Calculated properties

crystal; symmetry; theory; excess of the least direct gap over the band gap with spin-orbit coupling in HSE06 [eV]
SnCdAg2Te3S; Cm; HSE06 with spin-orbit coupling; 0.02